Calculated properties

compound	symmetry	theory	result
tetragonal HfIr<sub>2</sub>SrZr	No. 119	r2SCAN	density of states at the Fermi level 0.72 per eV per atom
Cr2CoP3	Pm	r2SCAN	number of electrons in occupied 3d states per Cr atom 5.3; Cr 3d-band center vs. E<sub>F</sub> (occupied states) -2.50 eV; number of electrons in occupied 3d states per Co atom 7.9; Co 3d-band center vs. E<sub>F</sub> (occupied states) -2.39 eV; number of electrons in occupied 3p states per P atom 3.6; P 3p-band center vs. E<sub>F</sub> (occupied states) -4.69 eV
cubic Al<sub>2</sub>Mg<sub>3</sub>O<sub>12</sub>Si<sub>3</sub>	No. 230	r2SCAN	principal EFG component V<sub>zz</sub> at the Mg site -1.09 ×10²¹ V/m²; EFG asymmetry parameter η at the Mg site 0.45; size of the Mg NMR quadrupolar coupling C<sub>Q</sub> 5.26 MHz; highest zero-field quadrupole resonance frequency of the Mg nuclei 1.52 MHz; principal EFG component V<sub>zz</sub> at the Al site 0.28 ×10²¹ V/m²; EFG asymmetry parameter η at the Al site 0.00
Sc2W2C3	C2/m	r2SCAN	formation enthalpy -0.45 eV/atom